1. Ga1 In1 O3 [R3c, No. 161], +4.5% strain along the [0001] axis, no transverse cell relaxation: GGA-PBEsol lowest zone-centre optic mode frequency (negative when imaginary) 121.4 1/cm
2. ordered Cd$_{0.8}$Mg$_{0.2}$Se [I-4m2, No. 119]: PET-MAD-S 1.6 (machine-learned potential) lowest zone-centre optic mode frequency (negative when imaginary) 35.73 1/cm
3. Na1 Nb1 S2 [P6$_{3}$/mmc, No. 194]: PET-OMAD-S (machine-learned potential) lowest zone-centre optic mode frequency (negative when imaginary) 51.74 1/cm
4. ordered Hg$_{0.5}$Mg$_{0.5}$Te [P6$_{3}$mc, No. 186]: MACE-MPA-0 (machine-learned potential) lowest zone-centre optic mode frequency (negative when imaginary) 19.48 1/cm